Computed values

When CsBrF2 (No. 58) is calculated with HSE06+BSE, the ground-state direct-exciton binding energy is 3.834 eV and the excitation energy of the lowest-lying bright excitonic state is 3.323 eV.

Experimentally, unstrained MgSO4 (orthorhombic) has a refractive index of 1.56 (at 589 nm, 298 K). We ran HSE06+BSE on MgSO4 (I-4) (-1% uniaxial strain along [001]) and found that its ground-state direct-exciton binding energy is 2.020 eV and its refractive index at 589 nm including excitonic effects is 1.495.

Experiment gives BN (hBN, P63/mmc) at ambient pressure an exciton binding energy of 149 meV (single crystal, optical absorption and cathodoluminescence). Experiment gives BN (phase not stated) at ambient pressure a refractive index of 2.117 (at 589 nm, 4-coordinate polymorph). When boron nitride (No. 187) (at a pressure of 4.5 GPa) is calculated with HSE06+BSE, the ground-state direct-exciton binding energy is 0.465 eV and the refractive index at 589 nm including excitonic effects is 2.238.

As measured, SiO2 (quartz, P3121) has a refractive index of 1.54 (at 633 nm). As measured, SiO2 (α-quartz, P3121) has an exciton binding energy of 0.6 eV (single crystal, approximate, absorption edge minus first exciton peak). We ran HSE06+BSE on beta-cristobalite silicon dioxide (No. 122) and found that its ground-state direct-exciton binding energy is 1.477 eV and its refractive index at 589 nm including excitonic effects is 1.518.